Within MN12-L, Ag$_{4}$HF$_{3}$ (Pm$\bar{3}$m) is found to have a conduction-band effective mass of 0.46 m0.